1. FeCl2 in C2/m: r2SCAN+U+rVV10 energy of formation -1.2 eV/atom; vs lab value: FeCl2 (R-3m): formation enthalpy = -342 kJ/mol, or -1.18 eV/atom (298 K)
2. RuTeSe in P2$_{1}$3: DFT (r2SCAN) energy of formation -0.4 eV/atom
3. Li$_{4}$Ni$_{2}$Cr$_{3}$O$_{9}$ in C2: r2SCAN+U energy of formation -2.1 eV/atom
4. dolomite-type CaSn(BO$_{3}$)$_{2}$: r2SCANh energy of formation -2.6 eV/atom
5. LiZnSbO$_{4}$ in Imma: r2SCAN+rVV10 energy of formation -1.8 eV/atom
6. Cs8Co2S5Cl3 in Cm: r2SCAN+rVV10 energy of formation -1.4 eV/atom
7. BCN in Cmc2$_{1}$: r2SCANh energy of formation -0.8 eV/atom
8. SbOF in P2$_{1}$3: DFT (PBE) energy of formation -1.7 eV/atom
9. SnSiTe$_{3}$ in P-31m: r2SCAN+rVV10 energy of formation -0.2 eV/atom
10. Ta5W3 in P4/mmm: DFT (r2SCAN) energy of formation -0.1 eV/atom
11. MnNiP in F-43m: DFT (PBE) energy of formation -0.3 eV/atom
12. TaS in R-3m: DFT (PBE) energy of formation -0.8 eV/atom